First-principles data

## hydrogenated amorphous carbon (a-C:H, 36 at.% H, C96H54 cell), reaction C=C + H2O → C(OH)-CH of one molecule with one C=C bond, at one 1.37 Å bond picked for a low product, with the attacked C bonded to 1 H and 2 C, and the double bond's other C to 3 C at angles of 108° and 127° to the bond
r2SCAN on r2SCAN+rVV10 geometries results
remark: barely checked against measurements; the glass is a bond-switching model; probably about 0.2 eV too low, to judge by coupled cluster on molecules
transition-state energy relative to the gas-phase molecule and pristine glass: 2.56 eV
activation energy relative to the molecule's lowest-energy state next to the bond: 2.76 eV

## O2 on am-InGaZnO4 with a surface OH concentration of 6.9×10¹⁴ cm⁻², coverage 0.86 per nm², intact
HSE06-D3//r2SCAN+rVV10 results
remark: not checked against measurements; one small patch, and a learned potential made the glass; the surface is metastable, as it has a lower form
adsorption energy E_ads (negative = exothermic): -0.11 eV

## gaseous Sn(SiH3)⁻, triplet, anion of: (silyl)tin
ωB97X-D3(BJ) results
Hirshfeld charge of the tin atom: -0.58 e
net charge on the silyl ligand from Hirshfeld analysis: -0.42 e
Hirshfeld spin on Sn: 1.75
Hirshfeld spin population on the SiH₃ ligand: 0.25

## ZB GaAs, substitutional Pt on the Ga site (PtGa), charge -1, no free-carrier scattering, 1e20 defects/cm³
r2SCAN + T-matrix and Boltzmann transport results
remark: this method missed its lab check on dopants that give free carriers; the defect's scattering is probably a little low; rough, as its electronic state depends on the k-points; sensitive to a small gap between the defect's levels
κ_lat at 300 K with the defect modeled as a pure force-constant perturbation: 22.4 W m-1 K-1

## gas-phase reaction Al(CH3CH(CH2)CH3)I2 → AlI2 + CH3CH(CH2)CH3
CCSD(T)//PBE0-D3(BJ) results
remark: not checked against measurements
ΔrH(298 K): 321.4 kJ/mol

## HfCp2Me2 adsorbed on Si0.5Ge0.5(100)-(2×1), with one H on each dimer atom, coverage 0.82 per nm², intact
ωB97M-V//r2SCAN+rVV10 results
remark: not checked against measurements; one random arrangement of the alloy
adsorption energy E_ads (negative = exothermic): -0.71 eV

## Ti(CH3CH(CH3)O)4 adsorbed on Si-terminated C54-TiSi2(111) precovered with 8.8 Si per nm², 1.82 nm² cell
rev-vdW-DF2 results
remark: the search may have missed a lower arrangement of the layer
smallest bond length between O of the adsorbate and Si of the surface: 1.80 Å
r_max(C–C), adsorbate-internal bonds: 1.52 Å
r_max(Ti–O), adsorbate-internal bonds: 2.02 Å
r_max(C–O), adsorbate-internal bonds: 1.51 Å

## neutral Tc atom interacting with a neutral Ba atom in vacuum, lowest electronic state found
scalar-relativistic r2SCAN results
energy difference ΔE between the second-lowest and lowest electronic configurations found at a separation of 1.5 Å: 0.82 eV
energy difference ΔE between the second-lowest and lowest electronic configurations found at a separation of 2 Å: 0.22 eV
energy difference ΔE between the second-lowest and lowest electronic configurations found at a separation of 2.2 Å: 0.52 eV

## RhH(PF3)2* → RhH(PF3)* + PF3* on Rh(111)
RPBE//rev-vdW-DF2 results
remark: a bond is so stretched that an adsorbate may be little more than its pieces; a ligand is bound by another atom than usual
activation barrier relative to the adsorbed reactant: 0.06 eV

## [Fe(C2H2N3)(H2O)5]⁺(aq), octahedral, quintet, ligand bound by 1 ring N; ligand, in any protonation state: 1,2,4-triazole
B3LYP-D4/C-PCM with no outer waters results
O–H bond length of the H with the most positive partial charge: 0.971 Å
ZPVE: 447.4 kJ/mol
number of atoms coordinated to Fe: 6

## bilayer of α-In2Se3-type Ga2Se3 (fourfold side up) on α-In2Se3-type Ga2Se3 (fourfold side down) sliding from AbBcA BcAaB to AbBcA CaBbC stacking, sites lettered from the bottom, anions in capitals
r2SCAN+rVV10 results
remark: not checked against measurements; rough, as the fitted sliding curve is poor; a change to the β form may be easier than sliding
sliding barrier (out of AbBcA BcAaB stacking): 20.31 meV per unit cell
sliding barrier per area (out of AbBcA BcAaB stacking): 1.645 meV/Å²
sliding barrier (out of AbBcA CaBbC stacking): 12.41 meV per unit cell

## gas-phase ion-pair dissociation e⁻ + SiH2Br2 → SiH2Br⁺ + Br⁻ + e⁻
ωB97M-V//ωB97X-D3(BJ) results
remark: not checked against measurements
thermochemical threshold at 0 K: 8.37 eV

## reaction Ni(CH2CHCH2)(CH2CCH2)* → Ni(CH2CHCH2)* + CH2CCH2* on Ni-terminated δ-Ni2Si(100) (axes b < a < c)
harmonic transition-state theory on RPBE//rev-vdW-DF2 results
base-10 logarithm of the forward reaction rate constant in s⁻¹ at 200 °C: 7.5
base-10 logarithm of the forward reaction rate constant in s⁻¹ at 300 °C: 8.4
base-10 logarithm of the forward reaction rate constant in s⁻¹ at 400 °C: 9.0
log10 kb (s⁻¹ per site, unit coverages) at 300 °C: 8.1

## ruthenium thermal ALD on the Ru(0001) surface by alternating Ru(DMBD)(CO)3 and H2O pulses, doses: 10 Pa for 2 s then 100 Pa for 10 s, with 5 s purges, dmbd: 2,3-dimethylbutadiene
a mean-field microkinetic model on r2SCAN+rVV10//rev-vdW-DF2 (worse than guessing on published processes) results
remark: this model missed its lab check; the model has no sink for the precursor's carbon, so any that stays limits growth; self-limited growth
net areal density of Ru atoms added per cycle at 400 °C: 3.3 atoms/nm²

## MoO2I2* dissociation to MoO2I* + I* on C/Mo(110) with 8.9 C atoms/nm², 1.12 nm² cell
r2SCAN+rVV10//rev-vdW-DF2 results
remark: the same calculation in rev-vdW-DF2 missed its lab check on clean surfaces' barriers; the surface itself rearranges; the layer rearranges into a higher form than its reference, and a lower one may exist; it may split as it lands; the layer has a lower arrangement that the search missed; may include a further rebuilding of the surface; the top lies below the separated reactants or products
activation barrier relative to the adsorbed reactant: 0.27 eV

## Sn_In with added H near the a-HfO2/a-In2O3 interface, 3.0 Å into the amorphous In2O3 from interface 1
TASK results
remark: one site in one model; a metastable level in HSE06; the glass itself may hold the carrier; includes a wider rearrangement of the stack; the same calculation in HSE06 missed its lab check
(+4/+3) charge transition level above the VBM of amorphous In2O3: 1.41 eV